r²SCAN run on near-interface In vacancy at Al2O3 on cation-terminated In0.5Ga0.5As(001), 6.4 Å into the In0.5Ga0.5As from interface 2, the lower cation-terminated (001) face of In0.5Ga0.5As against Al2O3, at a site bonded to 4 As (remark: one site in one model; shallow levels aren't counted; the defect moves or rebonds away from this site) finished: stable charge state across the In0.5Ga0.5As band gap = 1 e